Computed values

HSE06 (partly with r²SCAN force constants) + T-matrix and Boltzmann transport gives Be_Ge in diamond-cubic Ge (q = -2, defect density 1×10²⁰ cm⁻³, without phonon-carrier scattering) (remark: the same calculation in r2SCAN missed its lab check on dopants that give free carriers; from a small supercell, whose images affect the defect strongly) a reduction of the lattice thermal conductivity at 300 K of 22 % and an added thermal resistivity at 300 K of 4.3 m K/kW. optB88-vdW//rev-vdW-DF2 predicts that the elementary step HCOOH* → HCOO* + H* on EtCp-covered Ru(0001) (1.9 EtCp nm⁻²) (simulation cell of 1.59 nm² in the surface plane) (remark: the same calculation in rev-vdW-DF2 missed its lab check on clean surfaces' barriers; any barrier to entering the layer is left out) has an energy of the transition state relative to the gas-phase reactant of -0.69 eV. HSE06 predicts that the Mg_Ti–F_O center in anatase TiO2 (I41/amd) (minimum-energy configuration at every charge state) (remark: not checked against measurements) has a change in formation energy at a hydrostatic volume change of -1.5% (charge -1, Fermi level at the valence band top) of 73 meV, a change in formation energy at -2% biaxial strain in the (001) plane (charge -1, Fermi level at the valence band top) of 273 meV and a change in formation energy at -1% strain under uniaxial stress along [100] in the most favourable orientation (charge -1, Fermi level at the valence band top) of 39 meV. r²SCAN+rVV10//rev-vdW-DF2 predicts that SiH3F on Si-terminated MnP-type RhSi(011), axes b < a < c (remark: the same calculation in rev-vdW-DF2 missed its lab check; some starts fell apart, so it may be short-lived) has an adsorption energy (negative if bound) of -0.89 eV and a formation energy (against HF(g), SiH4(g) and H2(g)) of -2.04 eV. r²SCAN+rVV10 gives a free-standing (110) film of 14 cation layers cut from zinc blende (F-43m) ZnO (indexed on a 4.5 × 4.5 × 4.5 Å cell, bare) (remark: not checked against measurements) an effective coordination number in cation layer 7 (counted from the surface, mean of both faces) of 4.0. ωB97X-D3(BJ) gives gaseous Co(acac)⁺ (quartet, cation of: (acetylacetonato)cobalt) a Hirshfeld charge on the Co atom of 0.85 e, a Hirshfeld charge on the acetylacetonato ligand of 0.15 e, a Hirshfeld spin population on the Co atom of 2.71 and a Hirshfeld spin population on the acetylacetonato ligand of 0.30. CCSD(T)//ωB97X-D3(BJ) gives gaseous GeH2Cl2 (name: dichlorogermane) (remark: not checked against measurements) an adiabatic ionization energy of 11.03 eV, an adiabatic electron affinity of 0.87 eV and an anion vertical detachment energy of 2.94 eV. r²SCAN ΔSCF on r²SCAN+rVV10 geometries gives a C atom (in C4H12N2Sn; bonded to 3 H and N; one of 4 alike) of the adsorbed product of the step O-H* + O-Sn(NMe2)3* → (O)2Sn(NMe2)2* + HNMe2 (earlier: Sn(NMe2)4 binds at O-H and loses NMe2 as HNMe2) on am-SiO2 with a surface OH concentration of 4.1 per nm² (adsorption density 0.69 nm⁻²) (remark: not checked against measurements; one small patch, and a learned potential made the glass; the surface is metastable, as it has a lower form; the product may have lower forms) a core-level C 1s binding-energy shift (relative to C bonded to 3 H and N in gaseous Sn(NMe2)4) of 0.67 eV, an initial-state part of the C 1s shift (relative to C bonded to 3 H and N in gaseous Sn(NMe2)4) of 1.11 eV and a final-state (screening) part of the C 1s shift (relative to C bonded to 3 H and N in gaseous Sn(NMe2)4) of -0.44 eV. r²SCAN+rVV10 predicts that FE PbZr0.5Ti0.5O3 (tetragonal, P4mm, (001) orientation) between the O-terminated (101) faces of two RuO2 electrodes shorted together (11 cation planes thick, ending in PbO, ordered alloy, rutile RuO2 strained to fit the film, single domain, planes counted from the interface that the polarization points away from) (remark: not checked against measurements; the electrode is strained by up to 5.5%; an interface reacted) has a density of states at the Fermi level in cation plane 1 of 0.094 per eV per cation, a density of states at the Fermi level in cation plane 2 of 0.0083 per eV per cation, a density of states at the Fermi level in cation plane 3 of 0.0020 per eV per cation, a density of states at the Fermi level in cation plane 4 of 0.00032 per eV per cation, a density of states at the Fermi level in cation plane 5 of 0.00011 per eV per cation and a density of states at the Fermi level in cation plane 6 of 1.7e-05 per eV per cation. HISS gives the H_i–B_Si center in beta-Si3N4 (P63/m) (overall spin moment 0 μB when the defect charge is 0, 1 μB when it is -1, metastable arrangement when it is -1) (remark: it has rearranged away from the named sites; one charge is never the lowest (negative U); one vibration describes it poorly; such values missed their lab check) a Huang Rhys factor (charge 0, from the geometry of charge -1) of 16, an effective phonon energy (charge 0, along the 0/-1 configuration coordinate) of 98 meV, a Huang Rhys factor (charge -1, from the geometry of charge 0) of 11, an effective phonon energy (charge -1, along the 0/-1 configuration coordinate) of 103 meV and an emission width at 0 K (hole capture at charge -1) of 0.71 eV. r²SCAN-D4//ωB97X-D3(BJ) predicts that gaseous WOS (name: oxosulfidotungsten) (remark: a ground state's spin is unsure) has an electronic energy of the triplet relative to the singlet of -0.01 eV. RPBE on rescaled rev-vdW-DF2 geometries predicts that N substituting for one Zr atom at a depth of 1.1 Å in Si-terminated ZrSi2(021) (axes c < a < b, N relaxes off the site) (remark: the same calculation in rev-vdW-DF2 missed its lab check on pure metals; metastable, as a structure with a displaced host atom lies lower) has a substitution energy (N taken from gaseous NH3 minus 3/2 H2, Zr returned to solid Zr) of 3.60 eV and a segregation energy (from the like site 4.6 Å deep, negative if this site is favored) of -1.18 eV. RPBE gives W on Si's site in Mo3Si (Pm-3n) (remark: not checked against measurements) a formation energy relative to that of W's most stable site (extreme Mo-rich limit, where a native defect costs no energy) of 0.00 eV, a formation energy relative to that of W's most stable site (extreme Si-rich limit, where a native defect costs no energy) of 3.10 eV and a formation energy relative to that of W's most stable site (chemical potentials midway between their two extremes) of 1.36 eV. HSE06 on r²SCAN+rVV10 geometries gives a free-standing (011) film of 8 cation layers cut from polar orthorhombic (Pca21) Hf0.5Zr0.5O2 (polar axis c, Hf and Zr in alternate planes, in-plane lattice relaxed, with areas as cut, with 1 × (OH⁻ added on the positive face and H⁺ added on the negative face) per 37 Å² cell) (remark: this method missed its lab check; sensitive to the arrangement of H; the k-mesh can miss a band edge) an ionisation energy (from the bulk band edge, polarization's positive face) of 8.13 eV and an ionisation energy (from the bulk band edge, polarization's negative face) of 6.97 eV. r²SCAN+rVV10 predicts that zinc-blende-type AlN alloyed with Zn and Zr at cation fractions of 16.7% and 16.7%, respectively (unstressed, disorder represented by a single Al32Zn8Zr8N48 quasirandom cell) has a mean Bader charge of Al of 2.49 e, a mean Bader charge of Zr of 2.27 e, a mean Bader charge of Zn of 1.06 e and a mean Bader charge of N of -2.21 e. r²SCAN + spin-orbit coupling predicts that HfCo2Si2 (I4/mmm) (remark: not checked against measurements) has a Fermi surface area summed over both spins of 23.6 Å⁻², a mean Fermi velocity of 5.23 ×10⁵ m/s and a density of states at the Fermi level of 0.399 states/(eV atom).